When a Ru interstitial defect (Ru_i) in α-Al2O3 (R-3c) (charge 0, spin 1, about S6 symmetry, nucleus: Ru with 2 Al at 2.20 Å and 6 O at 2.22 Å, part of the defect and with the most spin) is calculated with PBEsol on HSE06 geometries (remark: not checked against measurements; the ground state is unsure), the ¹⁰¹Ru quadrupole coupling constant CQ is 98.5 MHz.